Computed values

## B2 C1 Ce1 Rh2 (I4/mmm), (100) facet, 3.8 Å thick
BEEF-vdW results
remark: doubtful: it includes the strain energy of another functional's geometry
specific surface energy: 1.89 J/m²

## ZrS2 (P21/m), (100) surface, 9.6 Å film
optB88-vdW results
remark: doubtful: it includes the strain energy of another functional's geometry
specific surface energy: 0.44 J/m²

## As1 Cu2 Sb1 Sr1 (P4/nmm), (100) facet, 6.6 Å thick
HSEsol results
remark: doubtful: it includes the strain energy of another functional's geometry
specific surface energy: 0.80 J/m²

## As1 Cs2 Tl1 (P2₁/m), (010) facet, 9.9 Å thick
PBEsol+D3(BJ) results
remark: doubtful: it includes the strain energy of another functional's geometry
specific surface energy: 0.39 J/m²